Computed values

crystal  system  method  remark  result
interstitial H in amorphous InGaZnO4  mean over sites  DD-PBE0  a learned potential made the glass; not checked against measurements; in r2SCAN it would probably ionise first at some sites  min. hopping barrier (single hop), H moving among metals, charge state -1 0.81 eV
H-occupied O vacancy in amorphous Ga-Zn oxide with Ga:Zn = 1:5  mean over 4 sites with 4 Zn around the site  hybrid DFT (HSE06)  a learned potential made the glass; not checked against measurements  min. hopping barrier (single hop), H moving among metals, charge state +1 1.43 eV
V_O in a-In-Ga-O (In:Ga = 1:1)  mean over sites  DD-PBE0  a learned potential made the glass; not checked against measurements  minimum activation energy for a single vacancy jump, charge state +2 0.77 eV